DFT results

formula, symmetry, theory, "ħω_p,a [eV]", ω_p (E ∥ c) [eV]
Hf2Ag, I4/mmm, PBEsol + SOC, 3.5, 3.6